Ta6Nb, (100) film, about 10 Å thick ({210} on the underlying cubic axes)
functional: r2SCAN+D3(BJ)-ATM
calculated band gap: 0.00 eV

B-Ta2O5 (C2/c), (001) surface, 8.0 Å film
functional: HSE
calculated band gap: 4.38 eV
observed: bulk Ta2O5 (orthorhombic): band gap = 4.1 eV